Simulation summary

Pb2CrSbO6 (space group C2/m, no. 12) by r²SCAN → calculated band gap 1.2 eV
RbIBr2 (space group R-3m) by GGA-PBEsol → volume 37 Å³/atom